Calculated properties

At the PET-OMat-S (machine-learned potential) level, MgPt2Zn3 (space group P6/mmm, no. 191) shows a bulk modulus B of 110 GPa. At the SevenNet-l3i5 (machine-learned potential) level, Hf2ZrTiN4 (space group Pmmm) shows a bulk modulus B of 257 GPa. According to PBEsol, AlCo5Ta2 (space group C222, no. 21) has a bulk modulus B of 229 GPa. According to PET-MAD-S 1.6 (machine-learned potential), Cs2SrF4 (space group I4/mmm) has a bulk modulus B of 34 GPa. At the r2SCAN level, AlCsF6Sn (space group P1, no. 1) (remark: doubtful) shows a bulk modulus B of 24 GPa. According to MACE-MPA-0 (machine-learned potential), Ag2GeMgSSe3 (space group Cm, no. 8) has a bulk modulus B of 45 GPa. At the PBEsol level, AlKS4Zn2 (space group I-42m, no. 121) shows a bulk modulus B of 49 GPa. At the MACE-MPA-0 (machine-learned potential) level, Mo6NiRu (space group Pm-3, no. 200) shows a bulk modulus B of 268 GPa.